Computed values

trigonal Sn9Si2C (space group P3m1, No. 156), -2.4% [1-100] uniaxial strain by optB86b-vdW => N(E) within ~0.4 eV of EF 0.226 states/eV per atom
Li5MnPt6 (space group Immm), spins alternating (110) planes by r2SCAN => N(E) within ~0.4 eV of EF 0.382 states/eV per atom, highest spin moment of any atom 3.827 μ_B
tetragonal AlMn (space group P4/mmm, No. 123), (001) biaxial strain, ε = +2.4% by WC (remark: not the ground state) => N(E) within ~0.4 eV of EF 1.542 states/eV per atom, highest spin moment of any atom 1.726 μ_B; vs observed: unstrained AlMn (τ, P4/mmm): ordered moment 1.94 μB (for Mn)
orthorhombic Ta3Ti3WIr5 (space group Cmm2, No. 35) by LDA => N(E) within ~0.4 eV of EF 0.684 states/eV per atom
tetragonal Fe2Ni9As (space group P4/mmm, No. 123) by LDA => N(E) within ~0.4 eV of EF 0.914 states/eV per atom, degree of spin polarisation around EF -43.97 %, highest spin moment of any atom 2.837 μ_B
rhombohedral Ga7N2As3Sb2 (space group R3m, No. 160), at 1 GPa by HSE06 => N(E) within ~0.4 eV of EF 0.090 states/eV per atom
Ba4Sn2Bi5 (space group P2/m) by r²SCAN+SOC => N(E) within ~0.4 eV of EF 0.445 states/eV per atom
monoclinic SiSbTe3 (space group Cm, No. 8) by rev-vdW-DF2 => N(E) within ~0.4 eV of EF 0.430 states/eV per atom, total energy minus that of the Cm configuration in which 33% of pairs are unlike -0.001 meV/atom
orthorhombic FePtPd14 (space group Amm2, No. 38) by HISS => N(E) within ~0.4 eV of EF 0.382 states/eV per atom, degree of spin polarisation around EF -60.66 %, highest spin moment of any atom 3.650 μ_B
NbSn3S5Se3 (space group Cm), at 1 GPa by LAK => N(E) within ~0.4 eV of EF 0.303 states/eV per atom
trigonal ScBi4Se7 (space group P-3m1, No. 164) by r²SCAN+SOC => N(E) within ~0.4 eV of EF 0.399 states/eV per atom
Ba5SrLa2In8 (space group I4/mmm), +2% biaxial strain in the (100) plane by HSE06 => N(E) within ~0.4 eV of EF 0.550 states/eV per atom, strain energy 6.312 meV/atom, average of the two in-plane principal stresses (tension taken as positive) 1.328 GPa
orthorhombic lanthanum cuprate, uniaxially strained by +3% along [010], zero transverse strain by vdW-DF => N(E) within ~0.4 eV of EF 0.144 states/eV per atom
tetragonal bismuth oxytelluride (space group I4/mmm, No. 139) by PBEsol+D3 => N(E) within ~0.4 eV of EF 0.075 states/eV per atom
trigonal Ir5Al7 (space group P3m1, No. 156), fixed Ir5Co7 cell by HSE06 => N(E) within ~0.4 eV of EF 0.323 states/eV per atom
W2Re2S5Te3 (space group P3m1), -2% biaxial strain in the (0001) plane by LDA => N(E) within ~0.4 eV of EF 0.317 states/eV per atom
trigonal Hf4VS8Te2 (space group P3m1, No. 156) by HSE06 => N(E) within ~0.4 eV of EF 0.130 states/eV per atom, degree of spin polarisation around EF 25.36 %, highest spin moment of any atom 1.789 μ_B
Ti10ON (space group P-1), -1% uniaxial strain along [001] by LDA => N(E) within ~0.4 eV of EF 0.908 states/eV per atom
hexagonal LaCeCu2Sn2 (space group P-6m2, No. 187) by PBEsol (remark: doubtful) => N(E) within ~0.4 eV of EF 2.006 states/eV per atom
monoclinic Pd4In3Sn3 (space group P2/m, No. 10) by HSE06 => N(E) within ~0.4 eV of EF 0.312 states/eV per atom
orthorhombic Mn3B (space group Pnma, No. 62), fixed Mn3C cell by SCAN => N(E) within ~0.4 eV of EF 1.022 states/eV per atom
trigonal W2MoSiC4 (space group P3m1, No. 156), ordered, space group P3m1, 20% unlike pairs by LAK => N(E) within ~0.4 eV of EF 0.470 states/eV per atom
trigonal CrV2MoN4 (space group P3m1, No. 156), ordered, space group P3m1, 9% unlike pairs by TPSS => N(E) within ~0.4 eV of EF 0.478 states/eV per atom
Ni5Co2SiGe3 (space group P3m1) by LDA => N(E) within ~0.4 eV of EF 0.657 states/eV per atom
Ti3GaN2 (space group P63/mmc), at 2.5 GPa by MGGAC => N(E) within ~0.4 eV of EF 0.462 states/eV per atom
Mn2Hf2CSi2 (space group I4/mmm), spins alternating (001) planes by LDA => N(E) within ~0.4 eV of EF 0.739 states/eV per atom, highest spin moment of any atom 0.693 μ_B
monoclinic AlIr2Cu21 (space group P2/m, No. 10) by r²SCAN+rVV10 => N(E) within ~0.4 eV of EF 0.353 states/eV per atom
Hf3TiC2S2 (space group P-6m2) by LDA => N(E) within ~0.4 eV of EF 0.236 states/eV per atom
tetragonal FeRhO4 (space group I41md, No. 109) by PBEsol => N(E) within ~0.4 eV of EF 0.559 states/eV per atom, highest spin moment of any atom 1.286 μ_B
monoclinic Fe2Co5Ni5 (space group C2/m, No. 12), (010) biaxial strain, ε = -1% by r2SCAN => N(E) within ~0.4 eV of EF 0.797 states/eV per atom, degree of spin polarisation around EF -66.85 %, highest spin moment of any atom 2.975 μ_B
r-TiAl2, (100) biaxial strain, ε = -0.8% by PBEsol => N(E) within ~0.4 eV of EF 0.451 states/eV per atom, strain energy 1.569 meV/atom, average of the two in-plane principal stresses (tension taken as positive) -1.919 GPa
orthorhombic Nb8Sn3AuC4 (space group Imm2, No. 44) by SG4 => N(E) within ~0.4 eV of EF 0.507 states/eV per atom